Simulation summary

At the ωB97M-V/SMD//B3LYP-D4 level, the aqueous cleavage of the Si-O bond of Si(OSi(OH)3)2F-OSi(OH)3 (a cluster model of SiO2) by water (3 further explicit waters, in pure water, associative path) (remark: this method missed its lab check; in ωB97M-V/SMD it lies below a neighboring minimum, so is no barrier from that side) shows a Gibbs energy of the first transition state relative to the separated reactants (Si-O forms, 25 °C) of 41.8 kJ/mol.
According to PBE0-D3(BJ)/SMD//B3LYP-D4, Si-Ge bond breaking by HF(aq) in SiGe modeled as a SiH(GeH3)(SiH3)-GeH3 cluster (3 further explicit waters, etchant at 1 mol/L, associative path) (remark: this method missed its lab check; in ωB97M-V/SMD it lies below a neighboring minimum, so is no barrier from that side) has a Gibbs energy of the first transition state relative to the separated reactants (Si-F forms and 2 H transfers, 25 °C) of 78.0 kJ/mol and a Gibbs energy of the third transition state relative to the separated reactants (H transfer, 25 °C) of 96.4 kJ/mol.